[r2SCAN meta-GGA] reduced-density amorphous InGaZnO4 (ρ = 5.24 g cm⁻³), O atom (of a hydroxyl; neighbours Zn at 2.03 Å (which has 4 O), Zn at 2.05 Å (4 O), In at 2.15 Å (5 O); H at 0.969 Å; 0.97 Å from the defect) at an O vacancy holding two H (charge +2; as one H on metal and a hydroxyl; the missing O was bonded to 2 Ga and 1 Zn; nearest metals Ga at 1.8 Å, Zn at 2.0 Å, Ga at 2.7 Å, Zn at 3.1 Å and Zn at 3.6 Å) (remark: such values missed their lab check; a learned potential made the glass): ¹⁷O quadrupolar coupling constant C_Q = -6.27 MHz, EFG asymmetry parameter η = 0.48
[PBE0-D3(BJ)//ωB97X-D3(BJ)] the gas-phase ion-pair formation e⁻ + GeH → Ge⁺ + H⁻ + e⁻ (remark: not checked against measurements): minimum energy thermochemically required for the reaction at 0 K = 9.98 eV
[HISS] substitutional N on the O site in amorphous Ga-Zn-O (Ga:Zn = 1:5), at an O site originally bonded to Zn at 1.82 Å, Zn at 2.05 Å, Zn at 2.12 Å, Zn at 2.18 Å (remark: a learned potential made the glass; not checked against measurements, and a related check on crystals missed; one site in one model): (+1/−1) thermodynamic transition level below the conduction band edge = 1.68 eV, (+1/−1) thermodynamic transition level above the valence band edge = 1.70 eV
[HSE06 hybrid DFT] c-silicon, zinc-boron pair (Zn_Si–B_Si), in its lowest form at each charge (remark: the spin is unsure): (0/-1) charge transition level above the VBM at -1.5% hydrostatic volume change = 0.240 eV, (0/-1) charge transition level above the VBM at +1.5% hydrostatic volume change = 0.246 eV, defect level (0/-1) above E_v with +2% biaxial strain in the (001) plane, in the energetically preferred orientation = 0.144 eV, (0/-1) charge transition level above the VBM at -1% strain under uniaxial stress along [110], most favorable defect orientation = 0.175 eV, (0/-1) charge transition level above the VBM at +1% strain under uniaxial stress along [110], most favorable defect orientation = 0.233 eV
[ωB97M(2)//PBE0-D3(BJ)] gas-phase reaction Hacac → CH3CCC(CH3)O + H2O, Hacac: acetylacetone (enol) (remark: not checked against measurements): reaction enthalpy at 298 K = 177.9 kJ/mol
[transition-state theory on HSE06-D3(BJ)//r²SCAN+rVV10] amorphous SiO2 with 4.1×10¹⁴ OH/cm², HfCl4 adsorbed on a full inhibitor layer of acetic acid (bound by AcOH + OH* → C2H3O2* + H2O; 3.4 per nm²), less one molecule per cell,, 1.45 nm² cell (remark: not checked against measurements; one patch of a glass that a learned potential made; the slab has a lower form; with estimated vibrations): Arrhenius activation energy of molecular desorption at 250 °C = 1.24 eV, lg(k_des/s⁻¹), molecular desorption, T = 150 °C = 3.0, lg(k_des/s⁻¹), molecular desorption, T = 250 °C = 5.8, lg(k_des/s⁻¹), molecular desorption, T = 350 °C = 7.7
[HSE06 at r²SCAN's lattice] 4H-SiC (P63mc), As on Si's site next to interstitial O, 4H polytype, charge +1, C1 symmetry, local vibrational mode: the only one, an asymmetric C-O-Si stretch: harmonic vibrational frequency = 1354 1/cm
[LAK on r²SCAN geometries] amorphous oxide with a metal composition of In:Ga:Zn = 2:1:2, O atom (bonded to 2 In and 2 Zn; 2.90 Å from the defect) at an O vacancy holding one H (charge +1; as H on metal; the missing O was bonded to 3 In; nearest metals In at 2.1 Å, In at 2.1 Å, In at 2.6 Å, In at 3.3 Å and Zn at 3.5 Å) (remark: such values missed their lab check; a learned potential made the glass): ¹⁷O quadrupolar coupling constant C_Q = -1.83 MHz
[RPBE + harmonic transition-state theory on rescaled rev-vdW-DF2 geometries and vibrations] C diffusing outward at the Pd(100) surface, 1.6 C atoms/nm², from its most stable site up to 2.15 Å deep to that on the surface: log₁₀ k (T = 200 °C, k in s⁻¹) = 4.1, log₁₀ k (T = 300 °C, k in s⁻¹) = 5.7, log₁₀ k (T = 400 °C, k in s⁻¹) = 6.8
[r²SCAN molecular dynamics] carbon (Fd-3m, No. 227), C knock-on, bonded to 4 C, 184-atom cell at 0 K, kicked along [-1 -0.48 0.9], 16° from pointing at a bonded neighbour, on a line that passes 0.4 Å from the C atom 1.5 Å ahead (remark: not checked against measurements; from the kinematics of one head-on collision with a free atom): lowest H ion impact energy that can deliver the threshold recoil for any residual damage = 188 eV, lowest He ion impact energy that can deliver the threshold recoil for any residual damage = 71.7 eV, lowest B ion impact energy that can deliver the threshold recoil for any residual damage = 53.9 eV, lowest F ion impact energy that can deliver the threshold recoil for any residual damage = 56.7 eV, lowest Ar ion impact energy that can deliver the threshold recoil for any residual damage = 75.7 eV, lowest As ion impact energy that can deliver the threshold recoil for any residual damage = 113 eV
[a collision-limit estimate on ωB97M(2)//PBE0-D3(BJ) with Lindemann falloff] the gas-phase reaction Al(CH3CH(CH2)CH3)2(hfac) → Al(CH3CH(CH2)CH3)(CH3CHCH2)(hfac) + CH3, hfac: hexafluoroacetylacetonate (remark: not checked against measurements): log10 of the upper limit to the rate constant in s⁻¹ at 300 °C in 100 Pa of N2 = -5.8
[scalar-relativistic r²SCAN] neutral F atom interacting with a neutral Re atom in vacuum, lowest electronic state found, spin-unrestricted: ⟨S²⟩ at 0.2 Å = 2.03, ⟨S²⟩ at 0.25 Å = 2.03, ⟨S²⟩ at 0.3 Å = 2.05, ⟨S²⟩ at 0.35 Å = 2.01, ⟨S²⟩ at 0.4 Å = 2.01, ⟨S²⟩ at 0.45 Å = 2.01
[r2SCAN meta-GGA] interstitial H in amorphous Ga-Zn oxide (Ga:Zn = 2:1) (remark: a learned potential made the glass; not checked against measurements; leaves out levels buried in the valence band; some of its traps are shallow in r2SCAN, and may ionise in a larger cell): standard deviation over sites of the filled Kohn-Sham defect level (charge -1, as a hydroxyl beside two trapped electrons) = 0.37 eV
[TASK] a regular C-C bond with added O near the interface of SiO2 on the polar faces of 4H-SiC (model 4), 1.1 Å into the 4H-SiC from interface 1, the Si face, (0001), of 4H-SiC against SiO2 (remark: one site in one model; shallow levels aren't counted; the passivant doesn't stay bonded at the defect; the defect moves or rebonds away from this site; includes a wider rearrangement of the stack): stable charge state at the VBM of 4H-SiC = 2 e, stable defect charge in the n-type limit (E_F = E_CBM) of 4H-SiC = 0.00 e
[rev-vdW-DF2] CO-covered Si-terminated C49-TiSi2(021) surface (cell axes a < c < b), 1.36 nm² cell: WF at 5.9 per nm² = 5.74 eV, adsorbate Bader charge, averaged over the adlayer, at 5.9 adsorbates/nm² = -0.41 e, WF at 7.4 per nm² = 5.89 eV, adsorbate Bader charge, averaged over the adlayer, at 7.4 adsorbates/nm² = -0.41 e, WF at 9.6 per nm² = 5.57 eV, adsorbate Bader charge, averaged over the adlayer, at 9.6 adsorbates/nm² = -0.44 e
[RPBE on rescaled r²SCAN geometries] cobalt disilicide (Fm-3m, No. 225), freestanding NW (wire axis ∥ [100], D = 0.6 nm), 12 atoms per repeat, as Co4Si8 (remark: partly reconstructed from the ideal cut): N(E_F) = 0.461 states/(eV atom)
[transition-state theory on rev-vdW-DF2//r²SCAN+rVV10] amorphous Al2O3 with 7.2×10¹⁴ OH/cm², reaction Mo(CO)6 → Mo(CO)5* + CO at a full inhibitor layer of (dimethylamino)dimethyl(octyl)silane (bound by SiMe2(nOct)(NMe2) + H* → SiC10H23* + C2H7N; 2.7 per nm²), less one molecule per cell,, 1.11 nm² cell, gas at 10 Pa (remark: not checked against measurements; an unconfirmed saddle; one patch of a glass that a learned potential made; the slab has a lower form; with estimated vibrations): Arrhenius activation energy for reaction from the adsorbed state (250 °C) = 1.89 eV, log10(k/s⁻¹) from the adsorbed state at 250 °C = -6.0, log10 of the backward rate constant (s⁻¹) at 250 °C = 7.1, log10 of the reaction probability per impingement at T = 250 °C = -18.6
[r²SCAN+rVV10] polar orthorhombic (Pca21) HfO2 with La on 3.12% of the cation sites, Al on 3.12% of the cation sites and compensating vacancies on 1.56% of the O sites, stress-free, one quasi-random Hf30LaAlO63 cell, uniform polarization reversal with the polar and spacer layers swapping roles (remark: not checked against measurements; another path to the same state is lower): energy barrier to polarisation reversal, ΔE_b = 83.7 meV per formula unit
[ωB97M-V/C-PCM//B3LYP-D4] splitting of Hf(OH)3-OHf(OH)3 (model cluster for HfO2) at its Hf–O bond by the HF2⁻ anion together with the NH4⁺ cation in aqueous medium, 3 further explicit waters, etchant at 1 mol/L, its parts already together, a path on which the metal first binds the new group (remark: this method missed its lab check; the change with temperature is unreliable; the metal has fewer neighbors than in many solids, so may react far more easily than its film; the metal may hold too few waters; ωB97M-V's barriers on metals are below measured ones; forms with a further bridge, which can be much lower, were left out): log10 of the Eyring rate constant per bond (s⁻¹) at 80 °C and 1 M preassociated etchant = -1.9
[B3LYP-D4/C-PCM with 12 explicit outer waters] [In(C2H4N4)(OH)(H2O)4]²⁺ in aqueous solution, octahedral, singlet, ligand bound by 1 ring N, protonated at ring N; ligand, in any protonation state: 3-amino-1,2,4-triazole: mean In–N_ring bond distance = 2.212 Å, average In–O distance to the hydroxo ligands = 2.109 Å, mean In–O(aqua) distance = 2.230 Å, number of hydrogen bonds donated to outer-sphere water molecules = 8, n_HB accepted from outer-shell waters = 2
[BEEF-vdW on rescaled rev-vdW-DF2 geometries] interstitial hydrogen just below the aluminum-terminated (001) surface of θ-phase CuAl2, the most weakly bound atom of an adsorbed layer of 9.6 H atoms/nm² (7 per cell), with the others left on the surface, most stable site up to 2.15 Å deep (remark: the same calculation in rev-vdW-DF2 missed its lab check on pure metals): ΔE relative to on-surface H = 0.36 eV
[ωB97M(2)//PBE0-D3(BJ)] gaseous MoCl4(PMe3)2: broken-symmetry (BS) singlet energy referenced to the triplet = 38.6 kJ/mol
[r2SCAN meta-GGA] palladium mercury phosphide Pd5HgP (P4/mmm, No. 123), r2SCAN structure: Sharvin conductance per unit area through the (001) plane = 0.559 ×10¹⁵ S/m², Sharvin conductance per unit area through the (100) plane = 0.500 ×10¹⁵ S/m², Sharvin conductance per unit area through the (110) plane = 0.540 ×10¹⁵ S/m², Sharvin conductance per unit area through the (101) plane = 0.532 ×10¹⁵ S/m², Sharvin conductance per unit area through the (111) plane = 0.541 ×10¹⁵ S/m²
[r²SCAN+rVV10] tetragonal (P42/nmc) HfO2 with Ba on 6.25% of the cation sites and compensating vacancies on 3.12% of the O sites, clamped to the polar phase's (001) plane at +2% biaxial strain, in its own lowest orientation, one quasi-random Hf30Ba2O62 cell (remark: not checked against measurements; the tetragonal cell is distorted, and is tetragonal only on average): smallest of the three pseudocubic lattice parameters = 5.050 Å, pseudocubic lattice parameter b_pc, with a_pc ≤ b_pc ≤ c_pc = 5.114 Å, long-axis lattice parameter of the pseudocubic cell = 5.384 Å
[harmonic transition-state theory on rev-vdW-DF2] surface dissociation step AlBrI* + * → AlI* + Br* on Al/Sc-terminated Al3Sc(111) (remark: this method missed its lab check on barriers): log10 k_f(200 °C) in s⁻¹ = 10.8, log10 k_f(300 °C) in s⁻¹ = 11.1, log10 k_f(400 °C) in s⁻¹ = 11.3, log10 of the reverse reaction rate per site in s⁻¹ at unit coverages and 300 °C = 10.1
[r²SCAN+rVV10] substrate-free ZrO2 film with a thickness of 8 cation layers, cut parallel to the (101) plane of the polar Pca21 crystal, polar axis c, with 3 H2O taken up on each face per 37 Å² cell (remark: not checked against measurements; it may have no barrier to the lower form; only metastable): mean metal–ligand bond distance ⟨d⟩ in metal layer 7 numbered from the positive polar face = 2.145 Å, mean metal–ligand bond distance ⟨d⟩ in metal layer 8 numbered from the positive polar face = 2.134 Å
[ωB97X-D3(BJ)] gaseous N2F2⁺, doublet, cation of: difluorodiazene: Hirshfeld charge on each F atom = 0.20 e, Hirshfeld charge on each N atom = 0.30 e, Hirshfeld ρ_s per F atom = 0.11, Hirshfeld ρ_s per N atom = 0.39
[r²SCAN+rVV10] initially clean MgO(100) with 11.4 adsorbed HF molecules per nm², 1.41 nm² cell (remark: a rebuilt layer, which a real surface needn't reach): mean Bader charge per added fluorine atom bonded to 3 Mg = -0.91 e, average F–Mg bond length of added F bonded to 3 Mg = 2.004 Å
[r2SCAN meta-GGA] rhodium silicide (Pnma, No. 62), N bound to the Si vacancy (remark: not checked against measurements): log₁₀(N_vac/N_host) for a trapped N fraction of 0.5 at T = 100 °C = -15.9, log₁₀(N_vac/N_host) for a trapped N fraction of 0.5 at T = 400 °C = -9.2, log₁₀(N_vac/N_host) for a trapped N fraction of 0.5 at T = 800 °C = -6.1
[ωB97M-V//ωB97X-D3(BJ)] gas-phase reaction e + Al(NH3) → NH3⁺ + Al + 2e (remark: not checked against measurements; a structure keeps a stray imaginary mode): minimum energy thermochemically required for the reaction at 0 K = 10.57 eV
[PBE0-D3(BJ)//ωB97X-D3(BJ)] PH2PH + H⁺ + 2e⁻ channel in the electron ionization of gas-phase P2H4, parent molecule: diphosphane (remark: not checked against measurements): minimum energy thermochemically required for the reaction at 0 K = 16.82 eV
[rev-vdW-DF2] adlayer of atomic N on Al-terminated D023-ZrAl3(110), 1.47 nm² cell (remark: the surface itself rearranges; lies above a mixture of thinner and denser layers in rev-vdW-DF2): WF at 4.1 per nm² = 4.07 eV, WF at 6.1 per nm² = 4.07 eV